Simulation summary

gadolinium-doped HfO2 in the polar Pca2_1 phase, Gd on 6.25% of cation sites with compensating V_O on 1.56% of O sites, (111) film at +1% biaxial strain, one quasi-random Hf30Gd2O63 cell by r2SCAN+rVV10 → average effective coordination number of Gd 6.4, mean bond length at Gd sites 2.300 angstrom, average effective coordination number of Hf 6.6, mean bond length at Hf sites 2.135 angstrom, average effective coordination number of O 3.4, mean bond length at O sites 2.140 angstrom
gadolinium-doped ZrO2, monoclinic P21/c polymorph, 12.5% cation-site substitution, 3.12% of O sites vacant as compensation, clamped to the polar phase's (001) plane at -2% biaxial strain, in its own lowest orientation, one quasi-random Zr28Gd4O62 cell by r2SCAN+rVV10 → average effective coordination number of Gd 6.6, mean bond length at Gd sites 2.297 angstrom, average effective coordination number of Zr 6.4, mean bond length at Zr sites 2.118 angstrom, average effective coordination number of O 3.3, mean bond length at O sites 2.131 angstrom